DFT results

Task: estimate the DFT-LDA result for a slab model of the (001) surface of Au2SnBi (~8 Å thick ({10-10} of the parent hexagonal lattice)).
Answer: work function 4.56 eV

Task: estimate the r2SCAN meta-GGA result for a (100)-oriented Pd5Au2Te surface (space group I4/mmm) (4.1 Å thick film).
Answer: work function 4.92 eV

Task: estimate the HISS result for a (100)-oriented FePt2Ni8 surface (space group C2/m) (12.3 Å thick film) (remark: doubtful: the cells may be in different spin or electronic states, so their differences needn't come from the stated change).
Answer: work function 4.74 eV

Task: estimate the HSEsol result for a (11-20) film of Hf3TiP4 (about 7 Å thick, with As for the outermost P).
Answer: work function 4.16 eV

Q: What does DFT (PBEsol) give for a (10-10)-oriented Mg3PtAl3Ge2 surface (space group P-62m) (11.7 Å thick film)?
A: The work function is 3.85 eV.

Task: estimate the r2SCAN+D3(BJ) result for a (001)-oriented TiPdSi surface (space group Pnma) (11.0 Å thick film).
Answer: work function 3.94 eV

Task: estimate the HSE06 hybrid DFT result for a (10-11)-oriented HfNi6Ge6 surface (space group P6/mmm) (11.4 Å thick film).
Answer: work function 4.84 eV

Task: estimate the r2SCAN meta-GGA result for the (110) surface of Ba2SrMg (space group P4mm) (9.0 Å film).
Answer: work function 2.42 eV

Q: What does r2SCAN+D3(BJ)-ATM give for a (010)-oriented AgCu3Au4Sn4 surface (space group C2/m) (6.5 Å thick film) (remark: doubtful: the k-mesh, or the interpolation on it, may be too coarse)?
A: The work function is 4.47 eV.

Q: What does HSEsol give for a (100)-oriented YAuBi2 surface (space group P4/nmm) (9.2 Å thick film)?
A: The work function is 3.96 eV.

Q: What does DFT (PBEsol) give for the (010) surface of MnFeS3 (space group P21/m) (4.8 Å film) (remark: doubtful)?
A: The work function is 5.24 eV.

Q: What does DFT (PBEsol) give for the (010) surface of Rh3Zn2Al (space group Cmmm) (6.3 Å film)?
A: The work function is 4.93 eV.